Computed values

With r2SCAN+rVV10 with HSE06 band edges, we obtain for R-3m PdCoO₂ (01-12)/P-31m BaSb₂O₆ (11-20) (remark: this method failed a lab check: a barrier's change between two metals on one substrate) a ΦBn of 1.70 eV and a ΦBp of 3.16 eV.
Calculations on Cmcm Hf₃AlN (010) on top of F-43m GaN (110) with r2SCAN+rVV10 (remark: this method failed a lab check: work of separation) yield a W_sep of 4.06 J/m².
With r2SCAN+rVV10, we obtain for Fm-3m PbS (100) on top of I4/mmm Ca₄As₂O (001) a W_sep of 0.67 J/m², a minimum distance across the interface d_min of 2.78 Å and an interfacial dipole shift of 0.66 eV.
With r2SCAN+rVV10 with HSE06 band edges, we obtain for P-6m2 TaN(10-10) on P212121 BaSiO3(001) (remark: this method failed a lab check: a barrier's change between two metals on one substrate) a ΦBn of 2.48 eV and a ΦBp of 3.98 eV.
With r2SCAN+rVV10, we obtain for Ccce AuSn₄ (010) on top of P4mm BaTiO₃ (100) a minimum distance across the interface d_min of 2.10 Å and an interfacial dipole shift of -0.13 eV.
With r2SCAN+rVV10, we obtain for Pt(001) on Sb2O3(100) (valentinite structure) (remark: this method failed a lab check: a work of adhesion's change between two substrates) a W_sep of 1.10 J/m², a Wad (capped at 2γ_metal) of 1.10 J/m² and a wetting angle of 124 deg.
With r2SCAN+rVV10 with HSE06 band edges, we obtain for Pnma NiSi (111)/P-4m2 CdZnTe₂ (100) [zincblende (110)] (remark: this method failed a lab check: a barrier's change between two metals on one substrate) a ΦBn of 0.69 eV and a ΦBp of 0.84 eV.
With DFT-r2SCAN, we obtain for the Si (100)/α-FeSi₂ interface, with W segregation a γ_int of 1.29 J/m².